Calculated properties

compound	symmetry	system	functional	result
ordered Ge1.5Si1.5N4	P-6	uniaxially strained by +2% along [0001], zero transverse strain	PET-OMat-S (machine-learned potential)	E_strain 6.235 meV/atom; uniaxial stress σ (positive in tension) 8.474 GPa
ordered Si0.5Ge0.25Sn0.25	P-4m2	ε_biax = -1% in the (110) plane	r2SCAN	E_strain 2.173 meV/atom; average in-plane stress (tensile positive) -1.399 GPa